{"compound": "Mg6SnSe8", "space_group": "No. 225", "method": "r2SCAN+rVV10", "shear elastic modulus [GPa]": 40, "Young's modulus [GPa]": 99}
{"compound": "ZnMn2O3", "space_group": "No. 12", "method": "DFT (r2SCAN)", "shear elastic modulus [GPa]": 62, "Young's modulus [GPa]": 167}
{"compound": "Ba3Sc8In3S16", "space_group": "R-3m", "method": "r2SCAN+rVV10", "shear elastic modulus [GPa]": 32, "Young's modulus [GPa]": 79}
{"compound": "Mg2Ti5N8", "space_group": "No. 12", "method": "DFT (r2SCAN)", "shear elastic modulus [GPa]": 140, "Young's modulus [GPa]": 344}
{"compound": "PbCu2O4", "space_group": "No. 88", "method": "r2SCAN+U+rVV10", "shear elastic modulus [GPa]": 62, "Young's modulus [GPa]": 165}
{"compound": "Ni2Pt7Zn7Ga2", "space_group": "No. 65", "method": "DFT (r2SCAN)", "shear elastic modulus [GPa]": 74, "Young's modulus [GPa]": 197}
{"compound": "MgBe2N2", "space_group": "No. 164", "method": "DFT (r2SCAN)", "shear elastic modulus [GPa]": 182, "Young's modulus [GPa]": 418}
{"compound": "TlHfO(AsO4)", "space_group": "No. 33", "method": "DFT (r2SCAN)", "shear elastic modulus [GPa]": 41, "Young's modulus [GPa]": 104}
{"compound": "Zr2NbC3", "space_group": "No. 70", "method": "DFT (r2SCAN)", "shear elastic modulus [GPa]": 191, "Young's modulus [GPa]": 461}
{"compound": "BeSn2Si2O7", "space_group": "No. 113", "method": "DFT (r2SCAN)", "shear elastic modulus [GPa]": 49, "Young's modulus [GPa]": 123}
{"compound": "fluorite-type lead dioxide", "method": "DFT (r2SCAN)", "shear elastic modulus [GPa]": 32, "Young's modulus [GPa]": 89}
{"compound": "barium metatantalate", "space_group": "No. 193", "method": "DFT (r2SCAN)", "shear elastic modulus [GPa]": 37, "Young's modulus [GPa]": 99}
{"compound": "SrMg2Si2", "space_group": "No. 139", "method": "DFT (r2SCAN)", "shear elastic modulus [GPa]": 43, "Young's modulus [GPa]": 104}
{"compound": "NaLiZnGa2Te5", "space_group": "P212121", "method": "r2SCAN+rVV10", "shear elastic modulus [GPa]": 19, "Young's modulus [GPa]": 48}
{"compound": "Mn3FeCo4Sb2", "space_group": "No. 139", "method": "DFT (r2SCAN)", "shear elastic modulus [GPa]": 55, "Young's modulus [GPa]": 143}
{"compound": "CdZnPBr", "space_group": "No. 33", "method": "DFT (r2SCAN)", "shear elastic modulus [GPa]": 14, "Young's modulus [GPa]": 36}
{"compound": "NH4Mo3S6·NH3", "space_group": "No. 2", "method": "r2SCAN+rVV10", "shear elastic modulus [GPa]": 20, "Young's modulus [GPa]": 53}
{"compound": "LuBi", "space_group": "P63/mmc", "method": "r2SCAN+rVV10", "shear elastic modulus [GPa]": 40, "Young's modulus [GPa]": 100}
{"compound": "ZrRuIr2", "space_group": "No. 123", "method": "DFT (r2SCAN)", "shear elastic modulus [GPa]": 133, "Young's modulus [GPa]": 344}
{"compound": "K3Pt3Si2Bi", "space_group": "No. 189", "method": "DFT-PBEsol", "shear elastic modulus [GPa]": 20, "Young's modulus [GPa]": 56}
{"compound": "Li3CaLuSiN4", "space_group": "No. 11", "method": "DFT (r2SCAN)", "shear elastic modulus [GPa]": 101, "Young's modulus [GPa]": 235}
{"compound": "Hf2Zr6N", "space_group": "No. 164", "method": "DFT (r2SCAN)", "shear elastic modulus [GPa]": 49, "Young's modulus [GPa]": 128}
{"compound": "BiMg2ScO6", "space_group": "No. 146", "method": "DFT (r2SCAN)", "shear elastic modulus [GPa]": 75, "Young's modulus [GPa]": 192}
{"compound": "Gd(CN2)F", "space_group": "No. 62", "method": "DFT (r2SCAN)", "shear elastic modulus [GPa]": 23, "Young's modulus [GPa]": 62}
{"compound": "KPt4Zn2", "space_group": "P4/mmm", "method": "DFT (r2SCAN)", "shear elastic modulus [GPa]": 26, "Young's modulus [GPa]": 69}
{"compound": "tetradymite-type Bi2TeSe2", "method": "r2SCAN+D4", "shear elastic modulus [GPa]": 18, "Young's modulus [GPa]": 45}
{"compound": "CoThN", "space_group": "P42/mmc", "method": "DFT (r2SCAN)", "shear elastic modulus [GPa]": 61, "Young's modulus [GPa]": 162}
{"compound": "BaSc4Ir3Cu", "space_group": "No. 129", "method": "DFT (r2SCAN)", "shear elastic modulus [GPa]": 26, "Young's modulus [GPa]": 61}
{"compound": "BiSbO3(SeO4)", "space_group": "P-3", "method": "r2SCAN+rVV10", "shear elastic modulus [GPa]": 24, "Young's modulus [GPa]": 64}
{"compound": "GaAsS4", "space_group": "I-4", "method": "r2SCAN+rVV10", "shear elastic modulus [GPa]": 17, "Young's modulus [GPa]": 41}
{"compound": "YBi2I3", "space_group": "No. 157", "method": "r2SCAN+rVV10", "shear elastic modulus [GPa]": 3, "Young's modulus [GPa]": 8}
{"compound": "Fe4BSb2", "space_group": "No. 140", "method": "DFT (r2SCAN)", "shear elastic modulus [GPa]": 28, "Young's modulus [GPa]": 76}